First-principles data

| formula | space group | theory | energy of mixing from TiPtSe3Te and HfPtSe3Te in the Cm structure [meV/atom] |
|---|---|---|---|
| HfTiPt<sub>2</sub>Se<sub>6</sub>Te<sub>2</sub> | P1 | r2SCAN+D3(BJ) | 3.582 |